Computed values

bare (110)-oriented molybdenum surface, Se atom (bonded to 4 Mo of the surface) of reacted H2Se (split into Se (on Mo) and 2 × H (on Mo)), adsorbate coverage of 0.89 per nm² by r²SCAN on r²SCAN+rVV10 geometries (remark: other products may be lower) => Bader charge of Se (ground state) -0.73 e, Bader charge of Se (with the core hole, counting its charge) -0.56 e, adsorbate's gain of Bader electrons with the core hole (which overstates the charge transfer) 0.82
gas-phase dissociation TaMe5 → TaMe4 + CH3 by CCSD(T)//ωB97X-D3(BJ) (remark: not checked against measurements; a structure keeps a stray imaginary mode) => bond dissociation energy at 0 K 2.42 eV
fluorine substituting for oxygen in amorphous indium zinc oxide with In:Zn = 1:1, in place of an O atom that had two Zn neighbors at 1.87 and 1.95 Å and one In neighbor at 2.03 Å by HSE06 hybrid DFT (remark: a learned potential made the glass; not checked against measurements; one site in one model) => transition level below conduction band (+1/-1) -0.45 eV
uncovered monoclinic ZrO2 (-111), top Zr atom (originally bonded to 6 O) carrying 1 dmae (the surface has 1 H on its O atoms; dmae = 2-dimethylaminoethoxide), periodic surface cell, 1.33 nm² in area by r²SCAN+rVV10 => Bader charge of the Zr atom 2.69 e, total Bader charge of the ligands -0.63 e, outward displacement of the Zr atom 0.13 Å, length of the Zr atom's shortest bond to the surface 2.14 Å, number of the Zr atom's remaining bonds to the surface 6